Within r2SCAN+rVV10, monoclinic S4SnTi (P2/m) is found to have a N(EF) including spin-orbit coupling of 0.06 per eV per atom.
tetragonal AgO2Rb5S (P4/mmm) was studied in r2SCAN+rVV10, where its average electron effective mass equals 1.20 m₀.